PBEsol predicts that IrAg2CuAl4 (P3m1) (+1% biaxial strain in the (0001) plane) has a calculated band gap of 0.00 eV.